PBEsol gives In4P2AsSb in P-4m2 (+1.5% biaxial strain in the (001) plane, other dimensions held) a strain energy of 4.710 meV/atom and a mean biaxial stress (tension positive) of 1.740 GPa.